Computed values

## HfSiO₄ (I4₁/amd), pair made of hafnium-site titanium and hafnium-site yttrium
HSE06 hybrid DFT results
binding energy Eb ((Ti_Hf–Y_Hf)• formed from Ti_Hf• + Y_Hf×, > 0 is attractive): 0.52 eV
binding energy Eb ((Ti_Hf–Y_Hf)× formed from Ti_Hf× + Y_Hf×, > 0 is attractive): 0.20 eV
binding energy Eb ((Ti_Hf–Y_Hf)′ formed from Ti_Hf× + Y_Hf′, > 0 is attractive): 0.02 eV
binding energy Eb ((Ti_Hf–Y_Hf)′′ formed from Ti_Hf′ + Y_Hf′, > 0 is attractive): -0.32 eV
binding energy Eb ((Ti_Hf–Y_Hf)′′′ formed from Ti_Hf′′ + Y_Hf′, > 0 is attractive): -0.65 eV

## BeAg₂SiSe₄ (I4̄), selenium-site vacancy
r2SCAN with HSE06 band edges results
zero-phonon line for electron capture in charge state +2: 1.55 eV
dFC (electron capture, initial charge state +2): 0.50 eV
mean phonon energy ħω for electron capture at q = +2: 27 meV
Huang–Rhys factor (lower bound) for electron capture in the +2 charge state: 18.4
classical CC-diagram barrier to nonradiative electron trapping by a defect of charge +2: 0.55 eV
PL peak position for radiative electron capture by the +2 charge state: 1.05 eV

## (0001)-oriented hcp Mg surface, Mg-terminated, with Mg beneath
r2SCAN meta-GGA results
surface formation energy: 0.6 J m⁻²
lab value: Mg (P63/mmc): mean surface energy = 0.79 J/m²

## barium tin oxide Ba₃Sn₂O₇ (I4/mmm), barium-site potassium, site 4e at 0 0 0.19
r2SCAN with HSE06 band edges results
remark: further charges may be stable
number of unpaired spins in charge state 0: 1
number of unpaired spins in charge state -1: 0.00

## yttrium cobalt carbide YCoC (P4₂/mmc), (101)-oriented surface, terminated by a half-occupied layer of Co, with Y beneath
r2SCAN meta-GGA results
surface formation energy: 1.9 J m⁻²

## InGa3N4 (P-43m), N on Ga's site
r2SCAN with HSE06 band edges results
zero-phonon line for electron capture in charge state +2: 1.14 eV
dFC (electron capture, initial charge state +2): 0.39 eV
mean phonon energy ħω for electron capture at q = +2: 59 meV
Huang–Rhys factor (lower bound) for electron capture in the +2 charge state: 6.6
classical CC-diagram barrier to nonradiative electron trapping by a defect of charge +2: 0.36 eV
PL peak position for radiative electron capture by the +2 charge state: 0.75 eV

## silver palladium iridium fluoride Ag₂PdIrF₈ (P1̄), (110)-oriented surface, F-terminated, with F, F and AgF beneath, from the bulk band edges
r2SCAN meta-GGA results
EA: 6.4 eV

## Ba2Al7Si (P-4m2), (100) surface, ending in BaAl3Si over BaAl4
r2SCAN meta-GGA results
workfunction: 3.4 eV

## (100)-oriented triclinic W₂La₂O₉ surface, O-terminated, with La beneath, from the bulk band edges
r2SCAN meta-GGA results
EA: 3.2 eV

## Be₂TeS (I4̄2d), sulfur-site phosphorus, in the growth that favours it most
r2SCAN with HSE06 band edges results
remark: further charges may be stable
defect formation energy with EF halfway between the VBM and CBM: 0.17 eV

## HfZrO4 (P4/nbm), (100) surface, ending in 2 O over HfZr
r2SCAN meta-GGA results
surface formation energy: 1.6 J m⁻²

## α-quartz SiO₂, pair made of oxygen-site fluorine and the hydrogen interstitial
HSE06 hybrid DFT results
total magnetic moment in charge state +2: 0 Bohr magnetons
total magnetic moment in charge state 0: 0 Bohr magnetons
total magnetic moment in charge state -2: 0 Bohr magnetons

## bixbyite In₂O₃, Taᵢ migration, 5+ charge state
HSE06 hybrid DFT results
remark: In r2SCAN a form with the displaced host atom further from the guest, or the host further rearranged, lies up to 1.2 eV below the lowest compact form; this method missed its lab check
migration energy for three-dimensional diffusion: 1.58 eV

## Pd3Te2 (Cmcm), dilute W solute
r2SCAN meta-GGA results
remark: it replaces Pd; with a chemical potential of -0.27 eV for the replaced atom
solution energy referenced to the solute's elemental chemical potential: 1.73 eV

## MgZnSe2 (I-42d), Zn vacancy, in the growth that favours it most
r2SCAN+rVV10 with HSE06 band edges results
remark: further charges may be stable
defect formation energy with EF halfway between the VBM and CBM: 1.54 eV

## SrMnSb2 (P4/nmm), (100) surface, ending in SrMnSb2 over SrMnSb2
r2SCAN+rVV10 results
surface formation energy: 0.8 J m⁻²

## CaCr2Al20 (Fd-3m), (100) surface, ending in 2 Al over 4 Al (out of CaAl4) and 2 Al
r2SCAN meta-GGA results
workfunction: 4.4 eV

## KPO3 (P21/c), C on O's site, site 4e at 0.16 0.04 0.14
r2SCAN with HSE06 band edges results
E(2+/0) - E_VBM: 2.16 eV
E_CBM - E(2+/0): 4.88 eV
E(0/−) - E_VBM: 3.15 eV
E_CBM - E(0/−): 3.89 eV
E(−/2−) - E_VBM: 5.66 eV
E_CBM - E(−/2−): 1.38 eV

## hafnium titanium nitride Hf₅TiN₆ (C2/m), (001)-oriented surface, terminated by a half-occupied layer of Hf₂Ti, with 3 N beneath
r2SCAN meta-GGA results
direction-averaged surface stress (tensile positive): 0.5 N/m

## NaCl-type SnSe, Se_Sn + Sn_Se antisite pair, charge: 0
r2SCAN+rVV10 results
defect formation energy E_form of a closely spaced antisite pair: 2.07 eV

## (010)-oriented Zn₂TeS surface (Cm), Zn₂TeS-terminated, with Zn₂TeS beneath
r2SCAN meta-GGA results
displacement of surface sulfur atoms away from the middle of the slab: -0.07 angstrom
displacement of surface tellurium atoms away from the middle of the slab: 0.32 angstrom

## Bi₆SeO₁₂ (R3̄), bismuth-site lead
DD-RSH-CAM results
E(+/−) - E_VBM: 1.40 eV
E_CBM - E(+/−): 2.21 eV

## (110)-oriented Ti₂KH₂F₁₁ surface (P1̄), terminated by F (out of 3 F), with H, F, 2 F (out of 3 F) and K beneath, from the bulk band edges
HSE06 hybrid DFT results
EA: 4.4 eV

## silver gallium aluminum selenide Ag₂GaAlSe₄ (I4̄), (101)-oriented surface, Ag-terminated, with Se, Ag, Se and Al beneath, from the bulk band edges
HSE06 hybrid DFT results
EA: 4.1 eV